Simulation summary

Formula & Space group & Theory & Result \\
\hline
tetragonal Ta4N5 & #87 & r2SCAN+SOC & mean density of states in a window of roughly ±0.4 eV centred on E_F 0.178 states/eV per atom \\
GdNiO3 & Pnma & r²SCAN & mean density of states in a window of roughly ±0.4 eV centred on E_F 0.127 states/eV per atom; degree of spin polarisation around E_F 98.35 %; highest spin magnetic moment among all atomic sites 6.922 μB \\